Computed values

## Zr2Rh4Ga3 in C2/m
r2SCAN results
remark: elastically unstable
second-order elastic constant C11: 255 GPa
second-order elastic constant C12: 167 GPa
second-order elastic constant C13: 134 GPa
second-order elastic constant C22: 195 GPa
second-order elastic constant C23: 135 GPa
second-order elastic constant C33: 255 GPa

## Te2SeO7 in Pmn21
r2SCAN+rVV10 results
electron effective mass along the a axis: 0.86 m₀
electron m* (∥ c): 2.0 m₀
b-axis electron effective mass: 2.0 m₀